Simulation summary

Formula  Symmetry  Method  Shear modulus [GPa]  Young's modulus [GPa]
Ni₂W  Immm, no. 71  r2SCAN meta-GGA  113  297
SbAsSe₃  P2₁/c, no. 14  r2SCAN+rVV10  14  34
Cs₃BAs₂  C2/c, no. 15  r2SCAN+rVV10  7  18
A-site-ordered perovskite ThMn₄Cu₃O₁₂  -  r2SCAN meta-GGA  99  260
SrCd2Cl6  P-31m  r2SCAN+rVV10  12  33
Zr₄YN₄  C2/m, no. 12  r2SCAN meta-GGA  119  297
Cu₃Mo₂O₁₀H₂  P-1, no. 2  r2SCAN+U  27  66
Al₇Ag₅Pr  Imm2, no. 44  r2SCAN meta-GGA  55  140
Ti4VGe3  P-31m  r2SCAN meta-GGA  86  215
CaAl₂O₄ (calcium monoaluminate)  P2₁/m, no. 11  r2SCAN+rVV10  102  256
Pt₄CaSi₂  P4₂/mnm, no. 136  r2SCAN meta-GGA  56.7  154
TiHfC₂  R-3m, no. 166  r2SCAN meta-GGA  189  453
La3NiGe2  Pnma  r2SCAN meta-GGA  29  75
Sn₂Th₃N₂  C2/m, no. 12  r2SCAN+rVV10  46  117
GaPt₅Mn₂  Cmmm, no. 65  r2SCAN meta-GGA  80  212
defect chalcopyrite cadmium gallium sulfide  I-4, no. 82  r2SCAN meta-GGA  23  59
Ga₂VTi₃N₂  P3m1, no. 156  r2SCAN meta-GGA  123  297
thortveitite-type manganous pyrophosphate  C2/m, no. 12  r2SCAN+U  53  139
GdCo2B6  Immm  r2SCAN meta-GGA  155  381
CaIF  P4/nmm  r2SCAN meta-GGA  14  33
MoMgN₂  P6₃/mmc, no. 194  r2SCAN meta-GGA  202  483
Bi₂Sr₂Se₅  P-3m1, no. 164  r2SCAN meta-GGA  18  43
Sc₄Sr₃O₉  R3, no. 146  r2SCAN meta-GGA  63  163
monoclinic sodium metathioantimonite  C2/c, no. 15  r2SCAN+rVV10  17  43
LiWRu2  Fm-3m  r2SCAN meta-GGA  92  245
Sb₃AsS₆  Pmc2₁, no. 26  r2SCAN+rVV10  17  41
AlFeSm₃S₇  P6₃, no. 173  r2SCAN meta-GGA  31  81
Ti₂MnS₆  C2/m, no. 12  r2SCAN meta-GGA  16  41
Ruddlesden–Popper SRO327  I4/mmm, no. 139  r2SCAN meta-GGA  81  207
W₂Si  I4/mcm, no. 140  r2SCAN meta-GGA  145  375
Mn₂CuO₆  P-31m, no. 162  r2SCAN+U  76  199
Ir₂LiSi  Fm-3m, no. 225  r2SCAN meta-GGA  141  357